When an O atom (bonded to 3 In; to 3 In and 1 Zn without the defect; 2.55 Å from the defect) at an O vacancy (charge 0; the missing O was bonded to 4 In; nearest metals In at 2.0 Å, In at 2.0 Å, In at 2.5 Å, In at 2.6 Å and In at 3.3 Å) in amorphous In-Zn oxide (In:Zn = 2:1) is calculated with r2SCAN (remark: such values missed their lab check; a learned potential made the glass; it may ionize in a larger cell; includes a lasting rearrangement of the glass), the ¹⁷O C_Q is 4.54 MHz and the ηQ is 0.29.
We ran RPBE//rev-vdW-DF2 on the elementary step O2* → 2O* on Ir(211) in the presence of 1.6 acac* per nm² (1.82 nm² cell, acac: acetylacetonate) (remark: the layer has a lower arrangement that the search missed; the search may have missed a lower arrangement of the layer; no saddle was found on the path; the clean surface's cell may differ in width) and found that its adsorbate-induced change in the proposed pathway's maximum energy with respect to the clean surface (gas reference) is -0.07 eV.
When the reactant complex of the gas-phase abstraction Ni(Me-amd)2 + CH3 → Ni(CH3NC(CH3)NCH2)(Me-amd) + CH4 (doublet; Me-amd: N,N'-dimethylacetamidinate) is calculated with PW6B95-D3(BJ)//ωB97X-D3(BJ) (remark: not checked against measurements), the H − H(separated reactants) at 298 K is -30.4 kJ/mol.
When gaseous Y(OAc)3 (name: tris(acetato)yttrium) is calculated with G0W0@ωB97X-D3(BJ)//ωB97X-D3(BJ) (remark: not checked against measurements), the binding energy of occupied level 13 counted down from the HOMO, degenerate levels counted once is 30.2 eV, the binding energy of occupied level 14 counted down from the HOMO, degenerate levels counted once is 31.7 eV, the binding energy of occupied level 15 counted down from the HOMO, degenerate levels counted once is 32.9 eV, the binding energy of occupied level 16 counted down from the HOMO, degenerate levels counted once is 33.3 eV and the binding energy of occupied level 17 counted down from the HOMO, degenerate levels counted once is 34.3 eV.
When NH3* + F* -> NH2* + HF* on Si/Ti-terminated C54 TiSi2 (131) (lattice parameters a < b < c) is calculated with RPBE//rev-vdW-DF2 (remark: not checked against measurements), the reaction energy E_rxn, non-interacting separate adsorbates is 1.66 eV.
When an aluminum–chlorine defect pair (Al_Zr–Cl_O) in monoclinic ZrO2 (charge +1, spin 1/2, on the O site with 3 Zr at a mean 2.09 Å, about C1 symmetry, nucleus: O with 1 Al at 1.97 Å and 3 Zr at 2.18 to 2.60 Å, 2.65 Å from the atom with the most spin) is calculated with r²SCAN on HSE06 geometries (remark: this charge is never the stable one), the Voronoi spin population of the atom is 0.061 electrons.
We ran HSE06//r²SCAN+rVV10 on restructured pre-fluorinated monoclinic HfO2(-111) carrying F, following adsorption of 3.1 HF molecules per nm² (surface area of 1.31 nm² per cell) (remark: a rebuilt layer, which a real surface needn't reach) and found that its ΔV_vac relative to the unmodified surface, referenced to the bulk-like potential in the slab interior is -0.98 eV.
When an O vacancy near the interface of SiO2 on the polar faces of GaN (1.2 Å into the amorphous SiO2 from interface 1, the Ga face, (0001), of GaN against SiO2, total charge 0, reaction: the O vacancy + H2 → 2 H on its cations) is calculated with HSE06 (remark: one path at one site in one model; not checked against measurements), the activation barrier in the forward direction is 1.57 eV, the barrier height for the reverse reaction is 2.53 eV and the ΔE = E_final − E_initial is -0.95 eV.
When the reaction Si(CH3)2* → SiCH3* + CH3* on Al/Cu-terminated θ-CuAl2(101) is calculated with r²SCAN+rVV10//rev-vdW-DF2 (remark: the same calculation in rev-vdW-DF2 missed its lab check), the forward barrier Ea,fwd, referenced to the adsorbed reactant is 1.22 eV.
When the gas-phase oxidative addition Rh(C2H4)2(acac) + CH3CH2I -> Rh(C2H4)2(C2H5)(acac)I (acac = acetylacetonate) (acac: acetylacetonate) is calculated with ωB97X-D3(BJ), the q_Hirshfeld(Rh) in the first reactant is 0.36 e, the bond distance d(C–I) (reactant 2, reacting bond) is 2.13 angstrom, the BO_Mayer(C–I) of the reacting bond in reactant 2 is 1.03 and the Hirshfeld stockholder charge on the C atom where the second reactant reacts is -0.08 e.
When HfCp(NMe2)3 adsorbed on bare Ni(111) (coverage 1.20 per nm², intact) is calculated with r²SCAN+rVV10 (remark: this method missed its lab check; partly dissociated, with a bond stretched by over 18%), the E_ads (negative for stable adsorption) is -2.72 eV.
When an O atom (bonded to 1 In and 2 Ga; 2.90 Å from the defect) at an O vacancy holding one H (charge -1; as H on metal; the missing O was bonded to 1 In and 2 Ga; nearest metals Ga at 1.8 Å, Ga at 2.0 Å, In at 2.4 Å, Ga at 2.8 Å and In at 3.1 Å) in amorphous indium-gallium oxide (2:1 In:Ga) is calculated with LAK on r²SCAN geometries (remark: such values missed their lab check; a learned potential made the glass; it may ionize in a larger cell; metals trap two of the electrons, and in HSE06 such forms are almost never as stable as charge +1), the ¹⁷O C_Q is 4.63 MHz.
We ran RPBE//r²SCAN+rVV10 on the etch reaction ZrF4(s) + 2 Hacnac(g) → ZrF2(acnac)2(g) + 2 HF(g) (acnac = 4-iminopent-2-en-2-olate) of bulk crystalline ZrF4 (C2/c) (remark: only r2SCAN+rVV10 has a lab check's verdict) and found that its overall ΔE per removed atom is 1.01 eV.
When bismuth diffusion via vacancies in tetragonal Ti2CN (I41/amd, no. 141) (ordered-alloy cell, substitutional defect at Ti as a complex with a Ti monovacancy) is calculated with RPBE on r²SCAN geometries (remark: the same calculation in r2SCAN missed its lab check), the Q at fixed vacancy concentration is 3.55 eV.
When an In atom (bonded to 5 O; 3.66 Å from the defect) at an O vacancy holding one H (charge -1; as H on metal; the missing O was bonded to 2 Ga; nearest metals Ga at 1.4 Å, Ga at 1.7 Å, Ga at 2.6 Å, In at 2.9 Å and In at 3.5 Å) in amorphous indium-gallium oxide (1:2 In:Ga) is calculated with LAK on r²SCAN geometries (remark: such values missed their lab check, which had only other elements; a learned potential made the glass; metals trap two of the electrons, and in HSE06 such forms are almost never as stable as charge +1), the ¹¹⁵In NMR quadrupolar coupling parameter C_Q is -195 MHz.
We ran DD-RSH-CAM on a gold-for-gallium substitution (Au_Ga) in cubic ordered Ga0.25Al0.75P (P-43m, no. 215) (chemically ordered alloy) (remark: spin-orbit coupling matters here, and is left out; less sure for a partly filled d or f shell) and found that its trap level Et − Ev (+/0) is 0.32 eV, its trap depth Ec − Et (+/0) is 2.14 eV, its trap level Et − Ev (0/-) is 1.01 eV, its trap depth Ec − Et (0/-) is 1.46 eV, its trap level Et − Ev (-/2-) is 1.43 eV and its trap depth Ec − Et (-/2-) is 1.04 eV.
When a Ga atom (bonded to 4 O; to 5 O without the defect; 2.38 Å from the defect) at an O vacancy holding one H (charge +1; as H on metal; the missing O was bonded to 1 In, 1 Ga and 2 Zn; nearest metals Zn at 1.9 Å, Zn at 2.0 Å, Ga at 2.4 Å, In at 2.4 Å and Zn at 2.9 Å) in amorphous In-Ga-Zn oxide (In:Ga:Zn = 1:3:6) is calculated with r2SCAN (remark: not checked against measurements; a learned potential made the glass; without the cell's charged background, about 0.2 eV higher per unit of positive charge; with the core hole its sign may differ), the initial-state Ga 1s core-level shift (CLS) from the mean Ga binding energy in the defect-free film is 0.23 eV and the Ga 1s binding energy shift without final-state effects, relative to the same atom in the absence of the defect is 0.30 eV.
When a ferroelectric Pca2_1 HfO2(001) film sandwiched between Ti-terminated TiN(111) electrodes under short-circuit conditions (8 cation planes thick, rock-salt TiN strained to fit the film, abrupt single-domain model, polarization counted from cubic fluorite, with 1/2 O removed and 1/2 F added for each outermost cation at its top interface) is calculated with PBEsol with a finer k-mesh on r²SCAN+rVV10 geometries (remark: not checked against measurements), the up-polarity energy with respect to down polarity is -0.21 J m⁻².
We ran r²SCAN with HSE06 band edges on an iron-for-niobium substitution (Fe_Nb) in zeta-Nb2O5 (dopant-favourable growth limit, (Δμ_Fe, Δμ_Nb) = (-2.62, -7.36) eV with respect to the elements) (remark: not checked against measurements) and found that its ΔEf(q = +6) with the Fermi energy at the VBM is -4.11 eV, its ΔEf(q = +4) with the Fermi energy at the VBM is -1.82 eV, its ΔEf(q = +3) with the Fermi energy at the VBM is -1.14 eV, its ΔEf(q = +1) with the Fermi energy at the VBM is 1.50 eV, its ΔEf(q = 0) with the Fermi energy at the VBM is 2.51 eV and its ΔEf(q = -1) with the Fermi energy at the VBM is 4.29 eV.
We ran r2SCAN on InSb (F-43m) with S replacing 6.25% of the Sb atoms (9.0×10²⁰ cm⁻³) (ordered array of neutral impurities with -43m local symmetry, at the pure host's r2SCAN+rVV10 lattice parameters) (remark: not checked against measurements) and found that its mean S nearest-neighbour bond length is 2.699 angstrom, its S off-center displacement is 0.00 angstrom and its average bond length of the replaced host atom before doping is 2.824 angstrom.
When the first-order saddle point on the gas-phase protolysis pathway from Al(CH3)2Cl + PH3 to Al(CH3)2(PH2) + HCl (S = 0 pathway) is calculated with ωB97X-D3(BJ), the breaking Al–Cl bond length is 2.50 angstrom, the Mayer bond index of the breaking Al···Cl bond is 0.45, the breaking H–P bond length is 1.89 angstrom, the Mayer bond index of the breaking H···P bond is 0.32, the bond-forming Al···P distance is 2.38 angstrom and the Mayer bond index for the forming Al-P bond is 0.81.
When an indium–magnesium defect pair (In_Ga–Mg_Ga) in beta-Ga2O3 (C2/m, no. 12) (charge 0, spin 1/2, on the Ga site with 6 O at a mean 2.00 Å and the Ga site with 6 O at a mean 2.00 Å, about C1 symmetry, nucleus: Ga with 6 O at 1.93 to 2.09 Å, 2.09 Å from the atom with the most spin) is calculated with HSE06, the ⁶⁹Ga nuclear quadrupole coupling eQV_zz/h is 20.1 MHz, the quadrupolar asymmetry parameter ηQ is 0.29, the Voronoi spin population of the atom is -0.006 electrons, the local s-channel spin population (PAW-sphere projection) is -0.003 electrons and the local p-channel spin population (PAW-sphere projection) is -0.005 electrons.
We ran HISS on C on O's site in MgO (Fm-3m) (net spin 2 μB at charge 0 and 1 μB at charge -1) (remark: this method missed its lab check) and found that its trap level Et − Ev (0/-) is 4.47 eV and its trap depth Ec − Et (0/-) is 3.34 eV.
We ran PBEsol ΔSCF on r²SCAN+rVV10 geometries on a surface Cu atom (bonded to 9 Cu, and to N of the adsorbate; 0.2 Å above the adsorbate-free surface's top heavy atom; one of 2 alike) beside the adsorbed product of the step Ta(NMe2)5 → Ta(NMe2)4* + NMe2* on pristine Cu(111) (at a coverage of 1.14/nm²) (remark: its lab check passed, but had no case like this; the product may have lower forms) and found that its EB(Cu 2p3/2) (EF = 0, calibrated to one experimental line) is 932.46 eV and its XPS chemical shift of Cu 2p3/2 from the substrate component is -0.35 eV.
When the gas-phase dissociative electron attachment e⁻ + SnCl3(hfac) → SnCl2(hfac) + Cl⁻ (hfac: hexafluoroacetylacetonato) is calculated with r²SCAN-D4//ωB97X-D3(BJ) (remark: not checked against measurements), the 0 K thermochemical limit for the reaction is -0.24 eV.
We ran r2SCAN on an In atom (bonded to 5 O and 1 H; to 6 O without the defect; 2.28 Å from the defect) at interstitial H (charge -1; as H on metal; nearest metals Ga at 1.6 Å, In at 2.3 Å, In at 3.0 Å, Ga at 3.4 Å and In at 3.5 Å) in amorphous indium-gallium oxide (3:1 In:Ga) (remark: not checked against measurements; a learned potential made the glass; usually not the lowest form at this charge; includes a lasting rearrangement of the glass; without the cell's charged background, about 0.2 eV higher per unit of positive charge; with the core hole its sign may differ) and found that its initial-state In 1s core-level shift (CLS) from the mean In binding energy in the defect-free film is 0.17 eV and its In 1s binding energy shift without final-state effects, relative to the same atom in the absence of the defect is 0.02 eV.
We ran r²SCAN+rVV10 on ZB ZnS containing 8.33% cadmium (cation basis) (relaxed lattice parameters and positions (zero stress), one Zn44Cd4S48 SQS, no configurational averaging) and found that its unit-cell volume per cation site is 39.53 Å³.
When ZrO2 + 6.25 at.% Sc + 6.25 at.% V (cation basis), orthorhombic Pbca, antipolar (relaxed lattice parameters and positions (zero stress), one Zr28Sc2V2O64 SQS, no configurational averaging) is calculated with HSE06 on r²SCAN+rVV10 geometries (remark: not checked against measurements), the ΔE vs. Pca2_1 is 25.0 meV per formula unit.
When a fluorine–vacancy defect pair (F_O–V_Ti) in rutile (TiO2) (defect charge of -3) is calculated with r2SCAN, the net atomic charge from Bader analysis for one O atom 2.2 Å from the center of the defect is -1.02 e, the net atomic charge from Bader analysis for one Ti atom 2.2 Å from the center of the defect is 2.33 e, the q_Bader(O) averaged over 2 atoms 2.3 Å from the defect center is -0.99 e, the net atomic charge from Bader analysis for one O atom 2.5 Å from the center of the defect is -1.02 e, the net atomic charge from Bader analysis for one Ti atom 2.8 Å from the center of the defect is 2.33 e and the q_Bader(O) averaged over 4 atoms 3.0 Å from the defect center is -1.17 e.
We ran ωB97M-V//r²SCAN+rVV10 on the reaction In* + 3 F* + 2 THF(g) → In vacancy + InF3(THF)2(g) at a top In atom (originally bonded to 6 F) on InF3 surface with (01-12) orientation (surface area of 1.17 nm² per cell) (remark: not checked against measurements) and found that its overall ΔE per removed atom is 2.51 eV.
We ran HSE06 on r²SCAN geometries on an O atom (bonded to 3 In and 1 Ga; 2.68 Å from the defect) at an O vacancy (charge 0; the missing O was bonded to 2 In and 2 Ga; nearest metals In at 1.9 Å, Ga at 2.1 Å, Ga at 2.2 Å, In at 2.4 Å and Zn at 2.9 Å) in a-InGaZnO (In:Ga:Zn = 2:1:2) (remark: such values missed their lab check; a learned potential made the glass; it may ionize in a larger cell) and found that its ¹⁷O C_Q is 1.97 MHz.
We ran rev-vdW-DF2//r²SCAN+rVV10 on the etch step (*O)2SiF2 + HCl(g) + NH3(g) → (*O)SiClF2 + *OH + NH3(g) (HCl breaking the Si-O back bond, with NH3 as the proton's relay) on hydroxylated α-quartz SiO2(0001) (9.7 geminal silanols/nm²) (simulation cell of 1.44 nm²) (remark: not checked against measurements; a proton is already shared or passed in the adsorbed state) and found that its combined adsorption energy E_ads of both molecules in the pre-reaction complex (negative if favourable) is -1.51 eV.